{"compound": "amorphous Ga-Zn oxide (Ga:Zn = 5:1)", "system": "H atom (neighbours Ga at 1.62 Å (which has 4 O); nearest O at 2.43 and 2.50 Å) at interstitial H (charge -1; as H on metal; nearest metals Ga at 1.6 Å, Ga at 2.3 Å, Ga at 2.8 Å, Ga at 2.9 Å and Zn at 3.0 Å)", "method": "r²SCAN", "remark": "such values missed their lab check, which had only other elements; a learned potential made the glass; usually not the lowest form at this charge", "electric quadrupole coupling constant C_Q of the ²H nucleus [MHz]": 0.065, "ηQ": 0.07}
{"compound": "a-InGaZnO (In:Ga:Zn = 2:1:1)", "system": "H atom (neighbours Zn at 1.70 Å (which has 3 O), In at 1.85 Å (4 O), In at 2.26 Å (4 O); nearest O at 2.37 and 2.48 Å) at an O vacancy holding one H (charge -1; as H on metal; the missing O was bonded to 3 In and 1 Zn; nearest metals Zn at 1.7 Å, In at 1.9 Å, In at 2.0 Å, In at 2.4 Å and Ga at 3.7 Å)", "method": "HSE06 on r2SCAN geometries", "remark": "such values missed their lab check, which had only other elements; a learned potential made the glass; it may ionize in a larger cell; metals trap two of the electrons, and in HSE06 such forms are almost never as stable as charge +1", "electric quadrupole coupling constant C_Q of the ²H nucleus [MHz]": 0.062, "ηQ": 0.33}
{"compound": "amorphous In-Zn oxide (In:Zn = 1:3)", "system": "H atom (neighbours Zn at 1.66 Å (which has 3 O), In at 2.01 Å (3 O); nearest O at 2.53 and 2.56 Å) at an O vacancy holding one H (charge -1; as H on metal; the missing O was bonded to 1 In and 3 Zn; nearest metals In at 1.5 Å, Zn at 1.8 Å, Zn at 1.9 Å, Zn at 2.2 Å and In at 3.3 Å)", "method": "r²SCAN", "remark": "such values missed their lab check, which had only other elements; a learned potential made the glass; it may ionize in a larger cell; metals trap two of the electrons, and in HSE06 such forms are almost never as stable as charge +1", "electric quadrupole coupling constant C_Q of the ²H nucleus [MHz]": 0.053, "ηQ": 0.26}
{"compound": "amorphous In-Ga oxide (In:Ga = 1:1)", "system": "H atom (neighbours In at 1.80 Å (which has 4 O), In at 2.02 Å (5 O); nearest O at 2.62 and 2.74 Å) at interstitial H (charge -1; as H on metal; nearest metals In at 1.8 Å, In at 2.0 Å, Ga at 3.1 Å, Ga at 3.5 Å and Ga at 3.7 Å)", "method": "r²SCAN", "remark": "such values missed their lab check, which had only other elements; a learned potential made the glass; usually not the lowest form at this charge", "electric quadrupole coupling constant C_Q of the ²H nucleus [MHz]": 0.076, "ηQ": 0.03}
{"compound": "a-InGaZnO (In:Ga:Zn = 4:2:3)", "system": "H atom (neighbours Zn at 1.64 Å (which has 3 O), In at 2.03 Å (4 O); nearest O at 2.68 and 2.77 Å) at an O vacancy holding one H (charge -1; as H on metal; the missing O was bonded to 2 In and 2 Zn; nearest metals In at 1.7 Å, In at 2.1 Å, Zn at 2.3 Å, Zn at 2.3 Å and In at 3.2 Å)", "method": "HSE06 on r2SCAN geometries", "remark": "such values missed their lab check, which had only other elements; a learned potential made the glass; metals trap two of the electrons, and in HSE06 such forms are almost never as stable as charge +1", "electric quadrupole coupling constant C_Q of the ²H nucleus [MHz]": 0.066, "ηQ": 0.15}
{"compound": "a-InGaZnO (In:Ga:Zn = 4:1:1)", "system": "H atom (neighbours Ga at 1.60 Å (which has 3 O), Zn at 1.84 Å (4 O); nearest O at 2.45 and 2.48 Å) at interstitial H (charge -1; as H on metal; nearest metals Ga at 1.6 Å, Zn at 1.8 Å, In at 2.5 Å, Zn at 2.7 Å and Ga at 3.1 Å)", "method": "LAK on r2SCAN geometries", "remark": "such values missed their lab check, which had only other elements; a learned potential made the glass; usually not the lowest form at this charge; includes a lasting rearrangement of the glass", "electric quadrupole coupling constant C_Q of the ²H nucleus [MHz]": 0.082, "ηQ": 0.23}
{"compound": "In2O3 (amorphous)", "system": "H atom (neighbours In at 1.87 Å (which has 5 O), In at 2.08 Å (3 O), In at 2.38 Å (5 O); nearest O at 2.48 and 2.66 Å) at an O vacancy holding one H (charge -1; as H on metal; the missing O was bonded to 3 In; nearest metals In at 1.7 Å, In at 1.9 Å, In at 2.2 Å, In at 3.3 Å and In at 3.7 Å)", "method": "LAK on r2SCAN geometries", "remark": "such values missed their lab check, which had only other elements; a learned potential made the glass; the structure isn't a minimum in HSE06; it may ionize in a larger cell; metals trap two of the electrons, and in HSE06 such forms are almost never as stable as charge +1", "electric quadrupole coupling constant C_Q of the ²H nucleus [MHz]": 0.041, "ηQ": 0.47}
{"compound": "amorphous In-Zn oxide (In:Zn = 5:1)", "system": "H atom (neighbours Zn at 1.75 Å (which has 4 O), In at 2.06 Å (5 O), In at 2.13 Å (5 O), In at 2.30 Å (4 O); nearest O at 2.41 and 2.47 Å) at an O vacancy with one H 3.4 Å away (charge -1; as H on metal; the missing O was bonded to 3 In and 1 Zn; the metals nearest to the vacant site are In at 1.7 Å, In at 2.0 Å, In at 2.4 Å, In at 2.5 Å and Zn at 3.7 Å)", "method": "r²SCAN", "remark": "such values missed their lab check, which had only other elements; a learned potential made the glass; the structure isn't a minimum in HSE06; it may ionize in a larger cell; metals trap two of the electrons, and in HSE06 such forms are almost never as stable as charge +1", "electric quadrupole coupling constant C_Q of the ²H nucleus [MHz]": 0.020, "ηQ": 0.82}